Simulation summary

La1 Nb2 O8 Y1 [I4̄, No. 82] | r²SCAN (remark: doubtful: the cell and its end members may not have kept one structure) | enthalpy of mixing ΔH_mix from the I41/a end members LaNbO₄ and YNbO₄: 13.64 meV atom⁻¹